LDA run on h-BN (space group P63/mmc), +1.2% shear strain between [11-20] and [0001] finished: lowest ω_opt(Γ) (< 0 if imaginary) = 53.04 1/cm
BEEF-vdW run on Fe4TiSc (space group F-43m, no. 216) (remark: doubtful) finished: lowest ω_opt(Γ) (< 0 if imaginary) = 179.5 1/cm
r²SCAN+D3(BJ) run on CuF3 (space group C2/m), -1.6% biaxial strain in the (001) plane finished: lowest ω_opt(Γ) (< 0 if imaginary) = 167.6 1/cm
r²SCAN run on Ga4NPSbAs (space group I-4) finished: lowest ω_opt(Γ) (< 0 if imaginary) = 90.39 1/cm
rVV10 run on Ba3Sb2S4Te2 (space group R-3m) finished: lowest ω_opt(Γ) (< 0 if imaginary) = 22.26 1/cm
PBEsol run on GaB2NAs2 (space group P3m1), at 3 GPa finished: lowest ω_opt(Γ) (< 0 if imaginary) = 103.7 1/cm
PET-OMat-S (machine-learned potential) run on FeSc3O (space group Pm-3m, no. 221), -1.5% biaxial strain in the (111) plane finished: lowest ω_opt(Γ) (< 0 if imaginary) = 132.8 1/cm
PBEsol run on Ga3Nb (space group I4/mmm, no. 139) finished: lowest ω_opt(Γ) (< 0 if imaginary) = 88.96 1/cm, ab-plane electron-phonon resistivity at room temperature = 24.33 uOhm cm, ρ_ph(300 K) along c = 24.09 uOhm cm, λ = 0.123, electron mean free path at room temperature = 25.37 nm
PET-MAD-S 1.6 (machine-learned potential) run on AlGaO2 (space group R-3m, no. 166), +2.4% uniaxial strain along [1-100], other dimensions held finished: lowest ω_opt(Γ) (< 0 if imaginary) = 137.6 1/cm
r²SCAN run on D03 GaFe3 (space group Fm-3m, no. 225), at 2 GPa finished: lowest ω_opt(Γ) (< 0 if imaginary) = 186.0 1/cm
HSE03 run on CoRuSc4 (space group I422, no. 97) finished: lowest ω_opt(Γ) (< 0 if imaginary) = 96.39 1/cm
PBEsol run on PbIn2Br2I2 (space group C2/m, no. 12) finished: lowest ω_opt(Γ) (< 0 if imaginary) = 27.69 1/cm, direction-averaged optical dielectric constant = 7.327, polarization-averaged long-wavelength refractive index = 2.707
PET-OMat-S (machine-learned potential) run on Ta4Ti2CN5 (space group P3m1, no. 156) finished: lowest ω_opt(Γ) (< 0 if imaginary) = 56.03 1/cm
PBEsol run on Mg2VN3 (space group C2/c) finished: lowest ω_opt(Γ) (< 0 if imaginary) = -241.4 1/cm
r²SCAN run on CoHf2 (space group I4/mcm, no. 140) finished: lowest ω_opt(Γ) (< 0 if imaginary) = 75.30 1/cm
PBEsol run on GaPtCaBa (space group R3m, no. 160) finished: lowest ω_opt(Γ) (< 0 if imaginary) = 60.20 1/cm, ab-plane electron-phonon resistivity at room temperature = 54.65 uOhm cm, ρ_ph(300 K) along c = 94.71 uOhm cm, λ = 0.537, electron mean free path at room temperature = 3.365 nm
PBEsol run on Pd5Co (space group P-62m, no. 189) finished: lowest ω_opt(Γ) (< 0 if imaginary) = 104.5 1/cm
r²SCAN+rVV10 run on PbSnO3 (space group C2/m) finished: lowest ω_opt(Γ) (< 0 if imaginary) = 55.83 1/cm
r²SCAN run on Mo2Si3C5 (space group R3m, no. 160), -1% biaxial strain in the (0001) plane finished: lowest ω_opt(Γ) (< 0 if imaginary) = 76.35 1/cm
rigid-ion Morse (force field) run on BaAl2Si2O8 (space group P-3) finished: lowest ω_opt(Γ) (< 0 if imaginary) = 113.6 1/cm
SevenNet-l3i5 (machine-learned potential) run on GaLaF6 (space group R-3, no. 148) (remark: doubtful) finished: lowest ω_opt(Γ) (< 0 if imaginary) = 20.52 1/cm
PBEsol run on Fe2RuOsSr2Si4 (space group C222, no. 21) (remark: not the ground state) finished: lowest ω_opt(Γ) (< 0 if imaginary) = 102.3 1/cm
PET-MAD-S 1.6 (machine-learned potential) run on AuPd2RhMg4 (space group R-3m, no. 166) finished: lowest ω_opt(Γ) (< 0 if imaginary) = 75.22 1/cm
PBEsol run on Al5RhY (space group P4/mmm, no. 123) finished: lowest ω_opt(Γ) (< 0 if imaginary) = 152.8 1/cm, ab-plane electron-phonon resistivity at room temperature = 9.014 uOhm cm, ρ_ph(300 K) along c = 17.95 uOhm cm, λ = 0.238, electron mean free path at room temperature = 15.68 nm